First-principles data

When In4As3 in R-3m (at 4 GPa) is calculated with AM05, the theoretical band gap is 0.0 eV. When triclinic Ag$_{2}$BaGeSSe$_{3}$ in P1 is calculated with evGW0@r²SCAN, the theoretical band gap is 1.4 eV. We ran GGA-PBEsol on trigonal Pt$_{4}$SSe$_{6}$Te in P3m1 and found that its theoretical band gap is 0.0 eV. When rhombohedral Al$_{2}$In$_{3}$P$_{2}$Sb$_{3}$ in R3m is calculated with r²SCAN (remark: doubtful: the gap is so narrow that the bands may be crossed or inverted), the theoretical band gap is 0.0 eV. When tetragonal Mo$_{4}$Ta$_{3}$ in I4mm is calculated with GGA-PBEsol, the theoretical band gap is 0.0 eV. When arsenopyrite-type iridium pernitride (biaxial ε$_{∥}$ = -2.25%, (100) plane) is calculated with HSEsol, the theoretical band gap is 1.1 eV. When trigonal Zr$_{2}$HfS$_{6}$ in P$\bar{3}$1m is calculated with GW (G₀W₀@r²SCAN), the theoretical band gap is 1.9 eV. When tetragonal Cd$_{5}$OTe$_{4}$ in I$\bar{4}$m2 (under uniaxial strain of -3.6% in the [001] direction) is calculated with HSE, the theoretical band gap is 1.3 eV.